Q: What does ωB97X-D3(BJ) give for the transition state of the gas-phase ligand exchange WH2Cp2 + SiH2I2 → WHCp2I + SiH3I (reaction path with 2S+1 = 1)?
A: The magnitude of the imaginary frequency is 242 cm-1, the W-Si distance (additional bond between the two reactants) is 3.54 Å, the W-Si Mayer bond order (additional bond between the two reactants) is 0.15 and the total Hirshfeld charge on the first reactant's atoms is 0.51 e.

Task: estimate the ωB97X-D3(BJ) result for the transition state of the gas-phase reaction Ru(C2H5)Cp(CO)2 + Si(OH)3(Si(OH)3) → Ru(Si(OH)3)(C2H5)(CO)2 + Si(OH)3(cyclo[CHCHCHCHCH]) (singlet path, step 1 of 2; second reactant: a molecular model of an oxygen vacancy, which is an Si-Si bond; surface modeled: silica).
Answer: magnitude of the imaginary frequency 143 cm-1, Ru-Si distance (additional bond between the two reactants) 2.81 Å, Ru-Si Mayer bond order (additional bond between the two reactants) 0.30 and total Hirshfeld charge on the first reactant's atoms 0.11 e

Q: What does ωB97X-D3(BJ) give for the transition state of the gas-phase protolysis Rh(EtCp)(CO)2 + CH3CH2OH → Rh(CH3CH2O)(CO)2 + EtCpH (singlet path; EtCpH: 1-ethylcyclopentadiene)?
A: The magnitude of the imaginary frequency is 849 cm-1 and the total Hirshfeld charge on the first reactant's atoms is 0.12 e.

Q: What does ωB97X-D3(BJ) give for the gas-phase transition state leading from WF$_6$ + Si(OH)(OSiH$_3$)$_3$ to W(OH)F$_5$ + SiF(OSiH$_3$)$_3$ (singlet path; second reactant: a molecular model of a lone silanol; surface modeled: silica)?
A: The magnitude of the imaginary frequency is 42 cm-1 and the total Hirshfeld charge on the first reactant's atoms is 0.00 e.